First-principles data

Calculations on H$_3$PO$_4$-induced Si–C bond rupture in SiF$_3$-CH$_2$SiH$_3$ (a molecular model of SiC or SiCO) in aqueous media (1 M etchant, 3 more waters treated explicitly, associative channel) with ωB97M-V/C-PCM//B3LYP-D4 (remark: this method missed its lab check) yield a Gibbs energy barrier at 25 °C (largest rise from the reactants or any minimum reached first) of 150.7 kJ/mol and a log10 of the Eyring rate per bond in s⁻¹ (25 °C, 1 mol/L of etchant) of -13.6.